DFT results

PBEsol predicts that the (11-20) surface of BaSrAu4 (P6/mmm) (7.1 Å film) has a density of electronic states g(E) within roughly 0.2 eV on either side of the Fermi level of 0.314 states/eV per atom.

r2SCAN gives the Pt2Rh (001) surface (I41/amd, #141) (5.8 Å film) an E_surf of 2.4 J/m2.

r2SCAN+rVV10 gives neutral antisite P on the S sublattice (PS) in Al2Cs2P2S (C2/m, #12) (35-atom cell) a total spin moment per cell of 1 μB and a largest atomic spin magnetic moment of 0.439 μB.

PET-MAD-S 1.6 (machine-learned potential) predicts that neutral antisite Ir on the Si sublattice (IrSi) in CoIrSr2Si2 (P-4m2, #115) (24-atom cell, from the pure elements) has an E_f of 2.8 eV.